* Sr2Pd2Ga (C2/c): DFT-r2SCAN minimum distance between any two atoms 2.580 Å